We ran HSE06 hybrid DFT on Ge replacing N in wurtzite GaN (space group P6<sub>3</sub>mc, #186) (charge +1, spin 1, about C3v symmetry, nucleus: Ga with 4 N at 1.92 to 1.96 Å, 4.98 Å from the atom with the most spin, mean of 6 alike) (remark: the isotropic part lacks core polarization) and found that its gallium-69 hyperfine parameter along the principal axis of weakest coupling is 6.10 MHz, its middle principal value of A(⁶⁹Ga) by magnitude is 6.63 MHz and its principal value of A(⁶⁹Ga) with the greatest magnitude is 12.6 MHz.